{"formula": "SiClF* ⟶ SiCl* + F* dissociation on the mixed Ru/Si-terminated (110) facet of RuSi (CsCl type)", "xc": "rev-vdW-DF2", "remark": "not checked against measurements", "reaction energy for separately adsorbed reactants and products [eV]": 0.70}
{"formula": "β-gallia", "sg": "C2/m, No. 12", "case": "carbon on the oxygen site (C_O), on the O site with 3 Ga neighbours at a mean 1.91 Å, net spin 0 μB at charge +4 and 1 μB at charge +3, in a metastable form at charge +4", "xc": "HISS", "remark": "it has rearranged away from the named sites; one charge is never the lowest (negative U); an unsure charge correction; such values missed their lab check", "vertical optical emission energy, conduction band to defect, charge +4 before capture [eV]": 0.87, "vertical optical ionization energy, electron to the conduction band, initial charge state +3 [eV]": 4.21}
{"formula": "a-SiO2 with an OH site density of 4.1 sites/nm²", "case": "(benzene)(1,3-cyclohexadiene)ruthenium adsorbed on a full inhibitor layer of acetic acid (bound by AcOH + OH* → C2H3O2* + H2O; 3.4 per nm²), 1.45 nm² cell, gas at 10 Pa", "xc": "transition-state theory on rev-vdW-DF2//r2SCAN+rVV10", "remark": "not checked against measurements; one patch of a glass that a learned potential made; the slab has a lower form; with estimated vibrations", "log10 of the equilibrium fractional coverage by the intact molecule at 250 °C, ignoring reactions": -8.5}
{"formula": "gas-phase ion-pair formation e⁻ + Zr(MeCp)Me(OMe) → Zr(MeCp)Me⁺ + OCH3⁻ + e⁻", "xc": "r2SCAN-D4//ωB97X-D3(BJ)", "remark": "not checked against measurements", "thermochemical threshold at 0 K [eV]": 9.16}
{"formula": "HfO2 (amorphous, 6.7 surface OH per nm²)", "case": "N atom (bonded to C and N, and to Hf of the surface) of intact adsorbed 1,2,4-triazole, coverage 0.84 per nm²", "xc": "r2SCAN+rVV10", "remark": "one small patch, and a learned potential made the glass", "d_N-C [Å]": 1.33, "internuclear distance of the nitrogen-nitrogen bond [Å]": 1.35, "interatomic distance of the N-Hf bond (adsorbate to substrate) [Å]": 2.46, "height z (z = 0 at the top heavy atom of the adsorbate-free surface) [Å]": -1.5}
{"formula": "gas-phase dissociative ionization e⁻ + HfCp2F → HfCp2⁺ + F + 2 e⁻", "xc": "ωB97M-V//ωB97X-D3(BJ)", "remark": "not checked against measurements", "thermochemical threshold at 0 K [eV]": 12.11}
{"formula": "HNMe2 adsorbed on bare In0.5Ga0.5As(110)", "case": "coverage 0.69 per nm², intact", "xc": "ωB97M-V//r2SCAN+rVV10", "remark": "the same calculation in r2SCAN+rVV10 missed its lab check; the alloy is an ordered stand-in", "adsorption energy E_ads (negative = exothermic) [eV]": -1.51}
{"formula": "amorphous InGaZnO4 of low density (4.75 g/cm³)", "case": "In atom (bonded to 4 O and 1 H; to 5 O without the defect; 2.12 Å from the defect) at interstitial H (charge -1; as H on metal; nearest metals Zn at 1.6 Å, In at 2.1 Å, Zn at 2.1 Å, Ga at 3.0 Å and In at 3.2 Å)", "xc": "r2SCAN", "remark": "not checked against measurements; a learned potential made the glass; usually not the lowest form at this charge; without the cell's charged background, about 0.2 eV higher per unit of positive charge; with the core hole its sign may differ", "In 1s XPS binding energy shift (initial-state approximation) referenced to the mean of all In sites in the defect-free film [eV]": 0.15, "In 1s binding energy shift without final-state effects, relative to the same atom in the absence of the defect [eV]": -0.24}
{"formula": "reaction [MnCl(H2O)5]⁺(aq) ⇌ [MnCl(OH)(H2O)4](aq) + H⁺(aq)", "xc": "r2SCAN-D4/SMD//B3LYP-D4 with no outer waters and a literature proton hydration energy", "remark": "the same calculation in ωB97M-V/SMD missed its lab check; the method's mean absolute error on like measurements is 4.0 log units; a structure keeps a stray imaginary mode", "acid dissociation constant (pKa) at 25 °C": 14.1}
{"formula": "RuGa", "sg": "Pm-3m, No. 221", "case": "shear displacement of 1/2[1-11] across the (110) slip plane", "xc": "LDA on r2SCAN geometries", "remark": "not checked against measurements", "unstable SFE with both in-plane and out-of-plane relaxation [mJ/m²]": 708}
{"formula": "second intermediate in the aqueous cleavage of the Si-O bond of SiF3-OSi(OH)3 (a cluster model of SiO2) by water (helped by ethylenediamine)", "case": "3 further explicit waters, etchant at 1 mol/L, associative path; at this point: adduct", "xc": "B3LYP-D4/C-PCM", "Si–O(leaving group) distance [Å]": 1.638}
{"formula": "Σ67 (776)[1-10] symmetric tilt grain boundary in bcc Ta", "xc": "PBEsol + Landauer transport", "remark": "the same calculation in r2SCAN missed its lab check; may depend on the cell's size", "RA [fΩ m²]": 0.835, "mean electron reflectance [%]": 59.6, "Landauer conductance per unit area [×10¹⁵ S/m²]": 0.7144}
{"formula": "VSi2 (vanadium disilicide)", "sg": "P6_222, No. 180", "case": "native vanadium interstitial", "xc": "PBEsol + transition-state theory with r2SCAN vibrations", "remark": "the same calculation in r2SCAN missed its lab check on diffusion in compounds", "lg D of the migrating defect in the [001] direction (c axis), D in cm² s⁻¹, 300 °C": -13.1}
{"formula": "bare C54-TiSi2(001)", "case": "surface Si atom (bonded to 3 Si and 4 Ti, and to Si of the adsorbate; level with the adsorbate-free surface's top heavy atom) beside reacted SiCl4 (split into Cl3Si (on Si and Ti) and Cl (on Ti)), coverage 0.64 per nm²", "xc": "PBEsol ΔSCF on r2SCAN+rVV10 geometries", "remark": "its lab check passed, but had no case like this; the thin slab distorts; the surface is metastable, as it has a lower form; other products may be lower", "Si 2p3/2 XPS peak position on a Fermi-referenced binding-energy scale calibrated with one measured line [eV]": 99.48, "Si 2p3/2 binding energy shift relative to the substrate peak [eV]": 0.32}
{"formula": "bare (0001)-oriented cobalt surface", "case": "ordered monolayer of the amine C4H11N (R-NH2 → RNH2*, R = butyl), 3.81 molecules per nm², 1 per cell", "xc": "r2SCAN+rVV10 on rev-vdW-DF2 geometries", "remark": "this kind of calculation missed its lab check; such changes were mostly too negative", "work function change upon coating [eV]": -2.67}
{"formula": "the gas-phase reaction SnH3(OH) → SnH2 + H2O", "xc": "PBE0-D3(BJ)", "remark": "not checked against measurements", "enthalpy of activation, ΔH‡, at T = 298 K for one step [kJ/mol]": 193.1, "single-step entropy of activation, ΔS‡, at 298 K and 1 bar [J/(mol K)]": -1}
{"formula": "bare TiN(100)", "case": "reaction Ru(PhEt)(Et-chd) → Ru(PhEt)* + Et-chd* (Ru(PhEt)(Et-chd) = (1-ethyl-1,4-cyclohexadiene)(ethylbenzene)ruthenium) at a full inhibitor layer of bis(dimethylamino)dimethylsilane (bound by SiMe2(NMe2)2 → SiC4H12N* + C2H6N*; 1.1 per nm²), less one molecule per cell,, 1.78 nm² cell", "xc": "optB88-vdW//r2SCAN+rVV10", "remark": "not checked against measurements", "reaction energy with the products still adsorbed, referenced to the separated reactants [eV]": -2.23}
{"formula": "Ir (iridium)", "sg": "Fm-3m, No. 225", "case": "under a constant hydrostatic pressure of 8 GPa, in tension along [111], other stresses relaxed, stress and strain counted from the hydrostatic state", "xc": "RPBE", "remark": "past the first instability in r2SCAN", "true axial stress σt under 10% tensile strain [GPa]": 43.7, "true axial stress σt under 12.5% tensile strain [GPa]": 47.8, "true axial stress σt under 15% tensile strain [GPa]": 49.7, "true axial stress σt under 17.5% tensile strain [GPa]": 50.4, "true axial stress σt under 20% tensile strain [GPa]": 50.3, "true axial stress σt under 22.5% tensile strain [GPa]": 49.1}
{"formula": "Zr(NMe2)4 adsorbed on Si(100)-(2×1), with one F on each dimer atom", "case": "coverage 0.85 per nm², reacted: split into ZrC4H12N2F2 (with F2 from the surface, unbound) and 2 × C2H6N (on Si), 2 Zr-N bonds opened", "xc": "HSE06-D3//r2SCAN+rVV10", "remark": "not checked against measurements; other products may be lower", "ΔE_ads, reactive, from the gas phase (exothermic < 0) [eV]": -2.60}
{"formula": "the reaction N2H4* → 2 NH2* on Ru(0001) precovered with 5.9 NH per nm²", "case": "1.02 nm² cell", "xc": "harmonic transition-state theory on RPBE//rev-vdW-DF2", "log10 of the forward rate constant in s⁻¹ at 200 °C": 10.3, "log10 of the forward rate constant in s⁻¹ at 300 °C": 10.8, "log10 of the forward rate constant in s⁻¹ at 400 °C": 11.2}
{"formula": "scission of Si2H6* into SiH3SiH2* and H* on Si-terminated MnP-type RhSi(011) (cell axes ordered b < a < c)", "xc": "harmonic transition-state theory on rev-vdW-DF2", "remark": "this method missed its lab check on barriers; no saddle, as the path falls straight to the products", "log10 of the forward rate constant in s⁻¹ at 200 °C": 12.5, "log10 of the forward rate constant in s⁻¹ at 300 °C": 12.6, "log10 of the forward rate constant in s⁻¹ at 400 °C": 12.7, "log10 of the reactive uptake coefficient per gas-surface collision at T = 300 °C": 0.0}
{"formula": "gas-phase ion-pair formation e⁻ + PCl2(NHtBu) → PCl(NHtBu)⁺ + Cl⁻ + e⁻", "xc": "B2GP-PLYP-D3(BJ)//ωB97X-D3(BJ)", "remark": "not checked against measurements", "thermochemical threshold at 0 K [eV]": 6.40}
{"formula": "the gas-phase ion-pair formation e⁻ + AsH2(NMe2) → AsH(NMe2)⁺ + H⁻ + e⁻", "xc": "PBE0-D3(BJ)//ωB97X-D3(BJ)", "remark": "not checked against measurements", "thermochemical threshold at 0 K [eV]": 8.98}
{"formula": "4H-SiC", "sg": "P63mc", "case": "Mg on Si's site, 4H polytype, charge -2, on the Si site with 4 C at 1.88 to 1.89 Å, atom: C with 3 Si at 1.81 Å and 1 Mg at 2.08 Å, 2.1 Å from the defect", "xc": "PBEsol ΔSCF on r2SCAN geometries", "remark": "such values missed their lab check", "carbon 1s core-electron binding energy minus its value at the same site in the defect-free lattice [eV]": -1.93, "C 1s XPS chemical shift vs. the mean of all carbon sites in the defect-free crystal [eV]": -1.96}